DFT results

DFT (r2SCAN) predicts that Nb4TaTi (C2/m) has an electrons per atom (filled shells, Ti 3d) of 2.8, a band centre from the Fermi level (filled shells, Ti 3d) of -1.18 eV, an electrons per atom (filled shells, Ta 5d) of 3.9, a band centre from the Fermi level (filled shells, Ta 5d) of -1.69 eV, an electrons per atom (filled shells, Nb 4d) of 4.3 and a band centre from the Fermi level (filled shells, Nb 4d) of -1.65 eV.
DFT (r2SCAN) gives In4MgSr5 (P4/mmm) an electrons per atom (filled shells, In 5s) of 1.6, a band centre from the Fermi level (filled shells, In 5s) of -5.16 eV, an electrons per atom (filled shells, In 5p) of 2.7 and a band centre from the Fermi level (filled shells, In 5p) of -1.19 eV.